r2SCAN predicts that TaVGe [P-62m, hexagonal] has a DOS at the Fermi level (SOC included) of 0.21 per eV per atom.